DFT results

[r2SCAN+U] Ca3NiMnO6 (R-3c, #167): bulk modulus = 134 GPa